Calculated properties

- Pb2HfZrO6 (P4/mmm): PBEsol formation energy -2.51 eV per atom
- Cd2STe (P63mc), P3m1 order with 50% unlike pairs: r2SCAN energy relative to the P3m1 order with 25% unlike pairs 5.072 meV/atom
- Sn2SO, free-standing 2D crystal, under an in-plane biaxial strain of -2%: RPBE calculated smallest direct gap 1.498 eV
- GeSi2O6 (C222): HSE06 calculated band gap 6.54 eV
- Cu2InAlO4 (P2/m): PBEsol mean electron effective mass 0.57 electron masses
- BaSrHf2O6 (P4/mmm): RPBE volume 14.9 Å³ per atom
- WMoCuAl5 (P4/mmm), +2.25% shear strain between [110] and [001]: MACE-MPA-0 (machine-learned potential) energy relative to the unstrained cell 2.372 meV/atom, shear stress 2.361 GPa
- RbKDy2S4 (C2/m), (001)-plane biaxial strain: -3%: SevenNet-0 (machine-learned potential) volume 25.9 Å³ per atom